Calculated properties

When Nb2CoIrSi2 in P-4m2 (1 + 1 superlattice) is calculated with N12-SX, the theoretical band gap is 1.05 eV.

We ran HSE06 on TaNi2Al in Fm-3m and found that its theoretical band gap is 0.00 eV. In experiments on TaNi2Al (Fm-3m), the band gap is 0 eV (Heusler, a metal, no gap).